Q: What does hybrid DFT (HSE06) give for tetragonal GaCd2LiS4 (space group I-4, no. 82) (under biaxial strain of +4.5% in the (001) plane)?
A: The calculated band-gap energy is 2.7 eV.

Task: estimate the hybrid DFT (HSE06) result for cubic AlHg7 (space group Fm-3m, no. 225) (in the unit cell of Au7Al).
Answer: calculated band-gap energy 0.0 eV

Task: estimate the r2SCAN+D4 result for monoclinic KrF3 (space group P2_1/c, no. 14) (0.5 GPa).
Answer: calculated band-gap energy 3.0 eV

Task: estimate the hybrid DFT (HSE06) result for rhombohedral Be4CdSSe4 (space group R3m, no. 160).
Answer: calculated band-gap energy 2.2 eV

Q: What does evGW@r2SCAN give for triclinic C14H16Cl2N2O6 (space group P-1, no. 2) (0.5 GPa)?
A: The calculated band-gap energy is 4.7 eV.

Q: What does hybrid DFT (HSE06) give for InAlPSb (space group P21/m) (+2% biaxial strain in the (001) plane, other dimensions held)?
A: The calculated band-gap energy is 0.0 eV.

Task: estimate the HSE06+D3 result for HP1-silicon disulfide (space group P2_1/c, no. 14) (shear strain of +2.4% between the [010] and [100] directions).
Answer: calculated band-gap energy 4.3 eV

Q: What does hybrid DFT (HSE06) give for orthorhombic GaNiTa (space group Cmcm, no. 63)?
A: The calculated band-gap energy is 0.0 eV.

Task: estimate the r2SCAN0 result for tetragonal magnesium metaborate (space group I4/m, no. 87).
Answer: calculated band-gap energy 7.5 eV

Task: estimate the r2SCAN+rVV10 result for monoclinic Mo3S4Se2 (space group Cm, no. 8).
Answer: calculated band-gap energy 1.0 eV

Task: estimate the r2SCANh result for trigonal Al3In3P4As2 (space group P3m1, no. 156).
Answer: calculated band-gap energy 1.9 eV

Task: estimate the hybrid DFT (HSE06) result for monoclinic In4MgLiSr6 (space group C2/m, no. 12).
Answer: calculated band-gap energy 0.0 eV

Q: What does hybrid DFT (HSE06) give for trigonal NiLiO6I (space group P312, no. 149)?
A: The calculated band-gap energy is 3.0 eV.

Task: estimate the DFT (PBEsol) result for cubic RbCs2AsF6 (space group Fm-3m, no. 225) (under biaxial strain of -2.4% in the (110) plane).
Answer: calculated band-gap energy 4.4 eV

Task: estimate the hybrid DFT (HSE06) result for cubic Zn7Rh (space group Fm-3m, no. 225) (in the unit cell of RhPd7).
Answer: calculated band-gap energy 0.0 eV

Q: What does hybrid DFT (HSE06) give for rock-salt yttrium monosulfide?
A: The calculated band-gap energy is 0.0 eV.
As measured, it has a band gap of 0 eV (a metal, no gap).

Task: estimate the hybrid DFT (HSE06) result for hexagonal ZnMg7 (space group P-6m2, no. 187) ([1-100] axis strained uniaxially by -1%).
Answer: calculated band-gap energy 0.0 eV

Task: estimate the r2SCAN+D3(BJ) result for tetragonal chlorine (space group I4/m, no. 87) (remark: doubtful: two programs disagree under rev-vdW-DF2).
Answer: calculated band-gap energy 2.7 eV

Task: estimate the hybrid DFT (HSE06) result for orthorhombic Al3PtMn2 (space group Pmmm, no. 47) (↑↓↑↓ spin order).
Answer: calculated band-gap energy 0.0 eV

Task: estimate the PBEsol+DMFT result for cubic Ru3Ge (space group Pm-3m, no. 221).
Answer: calculated band-gap energy 0.0 eV

Task: estimate the hybrid DFT (HSE06) result for SiO2 (space group Ia-3d).
Answer: calculated band-gap energy 7.4 eV
Measurements on SiO2 (amorphous) find a band gap of 8.8 eV (photoconductivity threshold taken as the gap).

Task: estimate the hybrid DFT (HSE06) result for orthorhombic Cu2SrO3 (space group Cmmm, no. 65) (shear strain of +1.2% between the [001] and [010] directions).
Answer: calculated band-gap energy 0.0 eV

Q: What does DFT (r2SCAN) give for Ta5Cu3 (space group P4/mmm)?
A: The calculated band-gap energy is 0.0 eV.

Task: estimate the r2SCANh result for rhombohedral ZnCaAsI (space group R-3m, no. 166).
Answer: calculated band-gap energy 1.6 eV